First-principles data

With GGA-PBEsol, we obtain for the silver tantalum selenide Ag3TaSe4 [P-43m] a bulk modulus of 26 GPa.
With GGA-PBEsol, we obtain for Al5 As5 Bi2 In2 [R3m] a bulk modulus of 57 GPa.
With GGA-PBEsol, we obtain for RuPb2 intermetallic [I4/mcm] a bulk modulus of 107 GPa.
With PET-OMat-S (machine-learned potential), we obtain for AgAuIn2 intermetallic [Amm2] a bulk modulus of 60 GPa.
With BEEF-vdW, we obtain for the cesium cadmium tin iodide Cs2CdSnI6 [Fm-3m] a bulk modulus of 16 GPa.
With GGA-PBEsol, we obtain for K3 Rh3 Se5 Te1 [Cm] a bulk modulus of 54 GPa.
Calculations on TaNbCo intermetallic [Fmmm] with SevenNet-l3i5 (machine-learned potential) yield a bulk modulus of 216 GPa.
Calculations on Ge3 Ru1 Si1 W1 [Amm2] with GGA-PBEsol yield a bulk modulus of 181 GPa.